Computed values

CCSD(T)//ωB97X-D3(BJ) predicts that cleavage of the CF3CF–F bond in gas-phase C2F5 (parent molecule: pentafluoroethyl radical) (remark: not checked against measurements) has a bond dissociation energy at 0 K of 4.69 eV.